First-principles data

Calculations on Zn2MnSe3 (Cc) with r²SCAN yield an average electron effective mass of 0.23 mₑ.
Calculations on orthorhombic AlZnCa3 (Cmcm) with r²SCAN yield a Zn 3d orbital occupancy per atom of 10, an occupied Zn 3d band center relative to the Fermi level of -7.15 eV, an Al 3p orbital occupancy per atom of 3.5 and an occupied Al 3p band center relative to the Fermi level of -1.16 eV.